{"formula": "underdense amorphous InGaZnO₄ of density 4.75 g/cm³", "case": "O atom (bonded to 1 In and 2 Ga; 3.20 Å from the defect) at an O vacancy (charge 0; the missing O was bonded to 1 In, 2 Ga and 1 Zn; nearest metals Ga at 1.6 Å, In at 2.1 Å, Ga at 2.2 Å, Zn at 2.5 Å and Ga at 2.9 Å)", "xc": "LAK on r²SCAN geometries", "remark": "such values missed their lab check; a learned potential made the glass", "¹⁷O quadrupolar coupling constant C_Q [MHz]": 4.64}